Computed values

[DFT-r2SCAN] Sc2RhAl in F-43m: ΔE(VB1–VB2) = 0.00 eV
[r²SCAN+rVV10] (C6H12N10)Cl2 in P-1: ΔE(VB1–VB2) = 0.59 eV
[DFT-r2SCAN] Rb2LiSbF6 in Fm-3m: ΔE(VB1–VB2) = 2.89 eV
[DFT-r2SCAN] NH4Zn4(NH3)(PO4)3 in P-1: ΔE(VB1–VB2) = 0.01 eV
[DFT-r2SCAN] K2SrZn2O4 in C2/m: ΔE(VB1–VB2) = 0.00 eV
[DFT-r2SCAN] La2MgTiO6 in R-3: ΔE(VB1–VB2) = 0.13 eV
[r²SCAN+rVV10] C6H6BBrO2 in P-1: ΔE(VB1–VB2) = 0.04 eV
[r²SCAN+rVV10] Rb2Sr2US6 in C2/m: ΔE(VB1–VB2) = 0.20 eV